Simulation summary

Formula, Symmetry, System, Functional, Remark, Result
CoSi2 (cobalt disilicide), "Fm-3m, cubic", "one excess Rh atom, kick-out configuration on an Co site", DFT-r2SCAN, -, relaxation volume (192-site supercell) 9.8 Å³; distance from the defect atom to the nearest Si atom 2.41 Å; Bader charge of the Rh defect atom -1.70 e
polar orthorhombic (Pca21) ZrO2 with Mg on 6.25% of the cation sites and Mo on 6.25% of the cation sites, -, "cell and ions relaxed to zero stress, single Zr28Mg2Mo2O64 SQS cell, single-domain state, 1 along the long axis, 3 along P measured from the fluorite phase", DFT-HSE06, not checked against measurements, elastic constant C11 231 GPa; elastic constant C22 351 GPa; elastic constant C33 356 GPa; elastic constant C23 107 GPa; elastic constant C13 50 GPa; elastic constant C12 82 GPa
amorphous Hf2Si2O5N2, -, "one Ar atom, at one cell's lowest site, centred 2.4 Å from the nearest atom of the undisturbed glass, closest contact Ar to O 2.75 Å, at rest", r2SCAN+rVV10, a learned potential made the glass; the energy may include a settling of the glass, harmonic wavenumber of the guest with the glass held still (highest mode) 210 cm-1; harmonic wavenumber of the guest with the glass held still (2nd highest mode) 100 cm-1; harmonic wavenumber of the guest with the glass held still (3rd highest mode) 70 cm-1
"ZnTe:P (F-43m, [P] = 1.1×10²¹ cm⁻³, 6.25% of the Te sublattice)", -, "neutral dopants in a periodic supercell, lattice constants fixed at the undoped r2SCAN+rVV10 values, without SOC", LAK on r2SCAN geometries, the same calculation in HSE06 missed its lab check, calculated change in the band gap on doping (between the host-like band edges) -0.057 eV
0.25 ML O(hcp)/Ru(0001)-(2×2), -, "N atom (bonded to 2 H and C, and to Ru of the surface) of intact adsorbed MeNH2, adsorbate coverage of 0.99 per nm²", PBEsol ΔSCF on r2SCAN+rVV10 geometries, not checked against measurements, "core-level N 1s binding-energy shift (relative to N bonded to 2 H and C in gaseous MeNH2, after adding the adsorbate-free surface's work function) -0.08 eV"
unpassivated a-InGaZnO4, -, "one impact of a neutral 25 eV Ar atom, normally incident, offset 0.1 Å from the centre of the widest interatomic gap at the top, straight-line path 1.13 Å from the O 1.8 Å below the top and 1.83 Å from the Zn 2.4 Å below the top, Ts = 0 K", r2SCAN+rVV10 on r2SCAN geometries, "not checked against measurements; one trajectory, not a mean; a learned potential made the glass", "lasting energy change (of the relaxed slab and whatever left it, at rest, over the untouched slab and the free projectile) 2.15 eV"
α-cristobalite SiO2(101) with a single-silanol density of 4.9 nm⁻², -, "band of the C-C stretch of CH3 bonded to C (one mode per cell) at the reacting site after the step O-SiMe3* + ZnEt2 → O-ZnEt* + SiMe3Et (earlier: SiMe3(NMe2) binds at O-H and loses NMe2 as HNMe2), 1.6 nm² surface cell", r2SCAN+rVV10, the product may have lower forms, mean length of the stretching bonds 1.534 Å; Cartesian force constant between the bond's two atoms (along the bond) 17.6 eV/Å²; share of the named motion in the band 69 %
elementary step Al(CH3CH(CH2)CH3)(acac)_ad → Al(acac)_ad + CH3CH(CH2)CH3_ad on the Al/Ru-terminated (110) face of RuAl, -, acac: acetylacetonate, RPBE//rev-vdW-DF2, this method puts whole depositions too far uphill, reaction energy (each species adsorbed separately) -0.69 eV
elementary reaction Si3H8* → SiH3SiHSiH3* + H* on the Si-terminated (111) surface of C54-phase TiSi2 at a preadsorbed Br coverage of 8.8 nm⁻², -, supercell area of 1.36 nm², harmonic transition-state theory on RPBE//rev-vdW-DF2, "the layer has a lower arrangement that the search missed; the surface itself rearranges; counts from the reactant's rearranged layer; the top may be too high, as its layer is in a higher form than the reactant's; the search may have missed a lower arrangement of the layer; may include a further rebuilding of the surface; the layer is metastable", "log10 of the reaction probability per collision from the gas (300 °C, if the layer doesn't block it) -36.5"
protolytic elimination of HCl from HfCl2I2 + HI to form HfClI3 in the gas phase, -, -, ωB97M-V//ωB97X-D3(BJ), this method missed its lab check on transition metals' reaction enthalpies, reaction enthalpy at 298 K 18.7 kJ/mol; Gibbs energy of reaction at 100 °C and 1 bar 22.5 kJ/mol; Gibbs energy of reaction at 200 °C and 1 bar 23.8 kJ/mol; Gibbs energy of reaction at 300 °C and 1 bar 25.1 kJ/mol; Gibbs energy of reaction at 400 °C and 1 bar 26.4 kJ/mol
dangling orbital on arsenic coordinated by two Ga and one Al in the vicinity of the interface that Al2O3 forms with the As-terminated (001) surface of GaAs, -, "1.0 Å into the GaAs from interface 2, the lower As-terminated (001) face of GaAs against Al2O3, total charge +1, reaction: among the atoms of As-H, a step that breaks As-H and forms As-H and As-As", HISS, "one path at one site in one model; a more direct path may be much lower; the atom ends bonded to another, not bare; not checked against measurements", reverse barrier 1.69 eV
reactant complex of the gas-phase ligand exchange Al(CH3)2Cl + Si(CH3)3(N(CH3)2) → Al(N(CH3)2)(CH3)2 + SiCl(CH3)3, -, spin-zero state, ωB97X-D3(BJ), -, Si-Cl distance (bond that the reaction forms) 3.60 Å; Si-Cl Mayer bond order (bond that the reaction forms) 0.04
monoclinic hafnium dioxide, -, "Ta substitutional on Hf next to a Si substitutional on Hf (TaHf–SiHf), charge -1, atom: Si with 3 O at 1.75 to 1.81 Å, part of the defect", r2SCAN ΔSCF, such values missed their lab check; the frozen core may make Si's shifts 10 to 20% too large, core-level Si 2p binding-energy shift (relative to Si on Hf's site at charge 0) -3.26 eV; initial-state part of the Si 2p shift (relative to Si on Hf's site at charge 0) -2.77 eV; final-state (screening) part of the Si 2p shift (relative to Si on Hf's site at charge 0) -0.49 eV
beta-Ga2O3, C2/m, "Li on Ga's site next to Si on Ga's site, charge +1, at a 4-fold site of Ga, C1 symmetry, local vibrational mode: the highest of 3, mainly a stretch of O-Si", HSE06 at r2SCAN's lattice, "its lab check passed, but had no case like this", harmonic wavenumber 990 cm-1
4H-carborundum, "P63mc, hexagonal", "S substitutional on Si (SSi), 4H polytype, charge +2, C3v symmetry, local vibrational mode: the 3rd highest of 3, mostly of atoms other than the defect's S, in a phonon gap", DFT-r2SCAN, "its lab check passed, but had no case like this", harmonic wavenumber 676 cm-1; harmonic wavenumber (³⁴S in place of ³²S at the defect's S) 674 cm-1; harmonic wavenumber (¹³C in place of ¹²C at a C 1.80 Å from the defect's S) 659 cm-1
Ni3Si (trinickel silicide), "Pm-3m, cubic", "Pd in solid solution, chemical-potential range limited by precipitation of the pure elements or by vacancies forming spontaneously, without other compounds as competing phases", PBEsol on r2SCAN geometries, not checked against measurements, "equilibrium activation energy of diffusion as an interstitial, from its most stable site (Ni-rich) 4.85 eV; equilibrium activation energy of diffusion as an interstitial, from its most stable site (Si-rich) 5.56 eV"
aqueous-phase scission of the silicon–oxygen bond in SiF3-OSi(OH)3 (a molecular model for SiO2) by the OH⁻ ion, -, "no further explicit waters, etchant at 1 mol/L, associative path", LC-ωPBE-D3(BJ)/SMD//B3LYP-D4, this method missed its lab check; the change with temperature is unreliable; with so few waters the barrier may be far off, "log10 of the Eyring rate per bond in s⁻¹ (80 °C, 1 mol/L of etchant) -0.7"
β-Si3N4(0001) with 6.0 NH2 and 6.0 NH per nm², -, "band of the rock of CH2 bonded to C and Ru (mixed with the rock of CH3 bonded to C; twist of CH2 bonded to C and Ru; one mode per cell) at the reacting site after the step Ru(dmbd)(CO)3 → Ru(dmbd)(CO)2* + CO (dmbd = 2,3-dimethylbutadiene), 1.5 nm² cell", r2SCAN+rVV10, such values missed their lab check in r2SCAN+rVV10; the product may have lower forms, harmonic wavenumber 1201 cm-1
amorphous InGaZnO_x (In/Ga/Zn molar ratio 3/2/1), -, "O atom (bonded to 2 In and 1 Ga; to 1 In and 2 Ga without the defect; 1.61 Å from the defect) at an O vacancy with one H 6.8 Å away (charge +1; as H on metal; the missing O was bonded to 2 In, 1 Ga and 1 Zn; the metals nearest to the vacant site are Zn at 1.9 Å, In at 1.9 Å, Ga at 2.3 Å, In at 2.5 Å and In at 3.4 Å)", DFT-r2SCAN, such values missed their lab check; a learned potential made the glass; includes a lasting rearrangement of the glass, quadrupole coupling C_Q of ¹⁷O 3.82 MHz; field-gradient asymmetry η 0.11
Aurivillius-phase strontium bismuth tantalum oxide, "Cmc21, orthorhombic", Ir substitutional on Sr (IrSr), r2SCAN with HSE06 band edges, -, zero phonon line (electron capture at charge +2) 2.13 eV; relaxation energy (electron capture at charge +2) 1.12 eV; mean phonon energy (electron capture at charge +2) 58 meV; classical barrier to nonradiative capture (electron capture at charge +2) 0.23 eV; emission width at 300 K (electron capture at charge +2) 0.67 eV
Re, P63/mmc, "in shear on (0001) along [2-1-10], other stresses relaxed", DFT-r2SCAN, "this method missed its lab check; in r2SCAN the structure is unstable, or nearly so, even before it's strained; earlier instabilities weren't tested", ideal shear strength (first peak of the true stress) 17.0 GPa; ratio of the ideal strength to the shear modulus 0.103
cassiterite (tin(IV) oxide), -, "interstitial Co atom (Co_i), at the global minimum of its migration energy profile", DFT-PBEsol, the supercell may bias an open shell's anisotropy; not checked against measurements, "lowest principal value of the elastic dipole (positive if it expands the crystal) (charge +3, Fermi level at the valence band top) 1.8 eV; middle principal value of the elastic dipole (positive if it expands the crystal) (charge +3, Fermi level at the valence band top) 4.7 eV; highest principal value of the elastic dipole (positive if it expands the crystal) (charge +3, Fermi level at the valence band top) 14.4 eV"
the reaction RhCl3* → RhCl2* + Cl* on Si-terminated MnP-type RhSi(011) (axes b < a < c) precovered with 7.6 CH3 per nm², -, 1.58 nm² cell, harmonic transition-state theory on optB88-vdW//rev-vdW-DF2, "the same calculation in rev-vdW-DF2 missed its lab check on clean surfaces' barriers; the layer rearranges into a higher form than its reference, and a lower one may exist; the search may have missed a lower arrangement of the layer; may be too fast, as any rise to the separated fragments isn't counted", "log10 of the forward rate constant in s⁻¹ (200 °C) 9.9; log10 of the forward rate constant in s⁻¹ (300 °C) 10.4; log10 of the forward rate constant in s⁻¹ (400 °C) 10.7; log10 of the reaction probability per collision from the gas (300 °C, if the layer doesn't block it) 0.0"
amorphous InGaO_x (In/Ga = 1/2), -, "Ga atom (bonded to 5 O; 3.86 Å from the defect) at an O vacancy (charge 0; the missing O was bonded to 3 Ga; nearest metals Ga at 1.5 Å, In at 2.2 Å, Ga at 2.8 Å, Ga at 2.9 Å and Ga at 3.4 Å)", HSE06 on r2SCAN geometries, such values missed their lab check; a learned potential made the glass, quadrupole coupling C_Q of ⁷¹Ga 13.2 MHz
the aqueous cleavage of the Ge-O bond of Ge(OH)-OGeOH (a cluster model of GeO) by OH⁻, -, "3 further explicit waters, etchant at 1 mol/L, associative path", ωB97M-V/SMD//B3LYP-D4, this method missed its lab check, electronic energy of the reactant complex relative to the separated reactants -56.0 kJ/mol; electronic energy of the first transition state relative to the separated reactants (Ge-O forms and H transfer) -49.9 kJ/mol; electronic energy of the first intermediate relative to the separated reactants (adduct) -128.8 kJ/mol; electronic energy of the second transition state relative to the separated reactants (2 H transfers) -56.0 kJ/mol; electronic energy of the second intermediate relative to the separated reactants (adduct) -88.8 kJ/mol; electronic energy of the third transition state relative to the separated reactants (Ge-O breaks) -49.9 kJ/mol
AuAl2 (gold dialuminide), "Fm-3m, cubic", Ag substitutional on Al (AgAl), optB86b-vdW on r2SCAN geometries, not checked against measurements, solution energy (against bulk Ag and bulk Al) 0.94 eV
zincblende aluminum monophosphide, -, "Re substitutional on Al (ReAl), growth conditions chosen to minimise the dopant's formation energy, chemical potentials of -0.13 eV (Re) and -0.83 eV (Al) referenced to the elements", r2SCAN with HSE06 band edges, not checked against measurements, formation energy with Fermi level at valence band top (charge +3) 1.83 eV; formation energy with Fermi level at valence band top (charge +2) 1.21 eV; formation energy with Fermi level at valence band top (charge +1) 1.69 eV; formation energy with Fermi level at valence band top (charge 0) 2.72 eV; formation energy with Fermi level at valence band top (charge -1) 5.04 eV; formation energy with Fermi level at valence band top (charge -2) 7.99 eV
the reaction SiH2(CH3)2* → SiH2CH3* + CH3* on Ni(111), -, -, harmonic transition-state theory on r2SCAN+rVV10//rev-vdW-DF2, "the same calculation in rev-vdW-DF2 missed its lab check on barriers; the path may rise further; it probably has a faster way to split; only an estimate, as no saddle converged; further bonds break past the saddle", "log10 of the forward rate constant in s⁻¹ (200 °C) 11.4; log10 of the forward rate constant in s⁻¹ (300 °C) 11.5; log10 of the forward rate constant in s⁻¹ (400 °C) 11.6; log10 of the backward rate constant in s⁻¹ (300 °C, per site at unit coverages) -2.4; log10 of the reaction probability per collision from the gas (300 °C) -0.5"
reaction HfCpNCl2* → HfCpCl2* + N* on Hf/N-terminated HfN(100), -, -, optB88-vdW//rev-vdW-DF2, the same calculation in rev-vdW-DF2 missed its lab check; the saddle has no imaginary mode on a rigid slab, activation barrier from the adsorbed reactant 1.96 eV
Ag (metallic silver), "Fm-3m, cubic", "free-standing (111) slab, 1.19 nm thick,, slab of 5 atomic layers, ordered Cl adlayer (6.9 atoms/nm²) on the top surface, 300 K, transport along [1-21]", RPBE on rescaled r2SCAN geometries, not checked against measurements; the adsorbed atoms are so close that they probably repel and overlap, ballistic conductance per width 11.3 G₀/nm; ballistic conductance per cross-sectional area 0.719 ×10¹⁵ S/m²; ratio to the bulk's ballistic conductance per area 0.867; ratio to the bulk's conductivity (at the same constant relaxation time) 0.659; ratio to the clean film's ballistic conductance (along the same crystal direction) 0.850
I-atom loss on electron ionization of gaseous FeI2(CO)2 (products: FeI(CO)2⁺ + I + 2 e⁻), -, -, CCSD(T)//ωB97X-D3(BJ), not checked against measurements; a ground state's spin is unsure, thermochemical threshold energy at 0 K 9.84 eV
MoF5 on Si-terminated tetragonal MoSi2(112) in the presence of preadsorbed molybdenum (19.4 × 10¹⁴ atoms/cm²), -, supercell area of 1.24 nm², RPBE//rev-vdW-DF2, the same calculation in rev-vdW-DF2 missed its lab check on clean surfaces; the surface itself rearranges; an adsorbed state may be short-lived; it may split as it lands, adsorption energy (negative if bound) -4.64 eV; change in adsorption energy from the clean surface (positive if weaker) -2.91 eV